Calculated properties

Na₃TeF(110) surface in Pm3̄m
functional: r2SCAN
semilocal ionisation energy: 3.19 eV
semilocal electron affinity: 0.17 eV

AlYO₃(112̄0) surface in R3̄c, against: GaAs
functional: r2SCAN
remark: about 0.8 eV less on a face of like energy
semilocal ionisation energy: 6.99 eV
semilocal electron affinity: 1.30 eV

PbSn3O8 in Cmmm, (100) surface
functional: r2SCAN+rVV10
semilocal ionisation energy: 7.98 eV
semilocal electron affinity: 7.06 eV

Cu2HfCl6 in R-3, (0001) surface
functional: r2SCAN+rVV10
semilocal ionisation energy: 6.00 eV
semilocal electron affinity: 3.83 eV

Mo₂Tl₃CsO₈(0001) surface in P3̄m1, against: GaAs
functional: r2SCAN+rVV10
remark: the crystal distorts in a learned potential
semilocal ionisation energy: 5.70 eV
semilocal electron affinity: 2.32 eV

ScRbTe₂O₈(010) surface in P2/c
functional: r2SCAN+rVV10
semilocal ionisation energy: 6.78 eV
semilocal electron affinity: 4.62 eV

TiZr₃Ba₈Se₂S₁₄(010) surface in Cmmm, against: TiO2
functional: r2SCAN+rVV10
semilocal ionisation energy: 4.58 eV
semilocal electron affinity: 4.04 eV

SnP2S6 in R3, (0001) surface
functional: r2SCAN+rVV10
semilocal ionisation energy: 6.45 eV
semilocal electron affinity: 4.75 eV